Computed values

Formula & Space group & Theory & Mean Zn–neighbor distance (12 nearest neighbors) [angstrom] \\
\hline
orthorhombic Mg$_{3}$ZnIn$_{2}$ & Amm2 & DFT (r2SCAN) & 3.113 \\
TlZn3 & Immm & DFT-PBEsol & 3.001 \\